| Compound | Symmetry | System | Method | Remark | Result |
|---|---|---|---|---|---|
| hexagonal gallium mononitride | - | Na$_{Ga}$, charge +1, spin 3/2, about C3v symmetry, nucleus: N with 3 Ga at 1.90 to 1.91 Å and 1 Na at 2.22 Å, 3.55 Å from the atom with the most spin | DD-PBE0 on HSE06 geometries | - | ¹⁴N Fermi contact hyperfine constant 5.21 MHz; axial part b of the ¹⁴N hyperfine interaction (A∥ = a$_{iso}$ + 2b) 4.49 MHz; e²Qq/h (¹⁴N) 0.10 MHz; site spin magnetisation (Voronoi-cell integration) 0.286 electrons |
| beta-Si3N4 | P63/m | Ge on N's site, charge +2, spin 1/2, on the N site with 3 Si at a mean 1.73 Å, about C1 symmetry, nucleus: N with 3 Si at 1.68 to 1.75 Å, 3.02 Å from the atom with the most spin | r²SCAN on HSE06 geometries | this charge is never the stable one; in a test radical the isotropic part was over 25% off the all-electron value | ¹⁴N Fermi contact hyperfine constant 20.2 MHz; axial part b of the ¹⁴N hyperfine interaction (A∥ = a$_{iso}$ + 2b) 5.30 MHz |
| wurtzite aluminium nitride | - | As$_{Al}$, charge -1, spin 1/2, about Cs symmetry, nucleus: N with 4 Al at 1.88 to 1.90 Å, 3.33 Å from the atom with the most spin, mean of 2 alike | r²SCAN on HSE06 geometries | this charge is never the stable one; in a test radical the isotropic part was over 25% off the all-electron value | ¹⁴N Fermi contact hyperfine constant 6.34 MHz; axial part b of the ¹⁴N hyperfine interaction (A∥ = a$_{iso}$ + 2b) 0.93 MHz |
| sinoite (disilicon dinitride oxide) | - | (H$_{i}$ + N$_{O}$) complex, charge +1, spin 1/2, about Cs symmetry, nucleus: N with 1 H at 1.03 Å and 2 Si at 1.78 Å, part of the defect and with the most spin | HSE06 hybrid DFT | - | ¹⁴N Fermi contact hyperfine constant 23.3 MHz; axial part b of the ¹⁴N hyperfine interaction (A∥ = a$_{iso}$ + 2b) 32.5 MHz; e²Qq/h (¹⁴N) -2.19 MHz; η$_{EFG}$ 0.82; site spin magnetisation (Voronoi-cell integration) 0.603 electrons; spin-up minus spin-down s occupation in the atom's PAW sphere 0.017 electrons |
| cubic BN (boron nitride) | #216 | V$_{N}$, charge 0, spin 1/2, about D2d symmetry, nucleus: N with 4 B at 1.53 to 1.56 Å, 1.53 Å from the atom with the most spin, mean of 8 alike | r²SCAN on HSE06 geometries | in a test radical the isotropic part was over 25% off the all-electron value | ¹⁴N Fermi contact hyperfine constant 7.15 MHz; axial part b of the ¹⁴N hyperfine interaction (A∥ = a$_{iso}$ + 2b) 0.93 MHz |